Calculated properties

Task: estimate the PBEsol result for ordered W0.2Mo0.8 in No. 69.
Answer: mean atomic volume 15.4 Å³ per atom

Q: What does PBE give for ordered Hf0.75Zr0.25O2 in No. 115?
A: The mean atomic volume is 11.4 Å³ per atom.